Computed values

* Ca4MgAg5 (P4/mmm): r²SCAN electric field gradient V_zz at Mg 0.49 ×10²¹ V/m², EFG asymmetry parameter η at the Mg site 0.00, magnitude of the Mg quadrupole coupling constant 2.34 MHz, frequency of the uppermost Mg NQR line 0.703 MHz
* In3GeO6 (Cmc21): r²SCAN ⟨q_Bader⟩(In) 1.83 e, ⟨q_Bader⟩(Ge) 2.33 e, ⟨q_Bader⟩(O) -1.30 e
* AsOBr (C2): r2SCAN+rVV10 bulk modulus 14 GPa
* Rh4ZnAl3 (Pmmm): r²SCAN unscreened free-carrier plasma energy ħω_p 4.59 eV, smallest principal value of unscreened ħω_p 4.39 eV, lowest plasmon excitation energy 19.74 eV, solar absorptance α_s (opaque) 46 %, visible light transmittance of a 10 nm film 26 %, hyperbolic spectral bandwidth Δ(ħω) 0.00 eV
* Pd5AuP (P4/mmm): r²SCAN electric field gradient V_zz at P 0.91 ×10²¹ V/m², EFG asymmetry parameter η at the P site 0.00
* RhIrPt2 (I-4m2): r²SCAN electric field gradient V_zz at Rh 0.64 ×10²¹ V/m², EFG asymmetry parameter η at the Rh site 0.00
* Mg4GaSi3 (Pmm2): r²SCAN mean atomic volume 18.9 Å³/atom
* BiInSe2 (R3m): r2SCAN+rVV10 bulk modulus 30 GPa
* Sc4AuAl12 (Im-3m): r²SCAN real permittivity ε′ at 633 nm -5.4, imaginary dielectric function ε_2(633 nm) 34
* Ba2SeO5 (I4mm): r²SCAN in-plane (ab) electron effective mass 0.61 m_0, conduction-band effective mass along c 0.90 m_0
* Ni3C (P6322): r²SCAN unscreened free-carrier plasma energy ħω_p 4.33 eV, smallest principal value of unscreened ħω_p 3.95 eV, lowest plasmon excitation energy 10.32 eV, solar absorptance α_s (opaque) 43 %, visible light transmittance of a 10 nm film 33 %, hyperbolic spectral bandwidth Δ(ħω) 0.00 eV
* BN2H7 (Pbcn): r2SCAN+rVV10 energy above the convex hull 247 meV/atom, cohesive energy per atom 3.41 eV atom⁻¹, density ρ 1.05 g/cm^3